Simulation summary

Within WC, rhombohedral NbTaLi2O6 (No. 146) (remark: doubtful: it includes the strain energy of another functional's geometry) is found to have a mixing energy relative to LiNbO3 and LiTaO3 in the R3c structure of 2.385 meV per atom.